Crystal & System & Functional & Remark & Substitution energy E_sub [eV] \\
\hline
chalcopyrite-type zinc germanium diphosphide & Ir replacing Ge, 1 in every 8 substituted & r²SCAN & doubtful & 0.75 \\